- Al1 B2 N3 (space group Cmc21, orthorhombic): r2SCAN+D3(BJ) calculated direct band gap 5.232 eV
- chalcopyrite CGSe, uniaxially strained by +1.6% along [100], zero transverse strain: r2SCAN calculated direct band gap 0.491 eV; vs measured: unstrained CuGaSe2 (chalcopyrite, I-42d): band gap 1.67 eV (direct)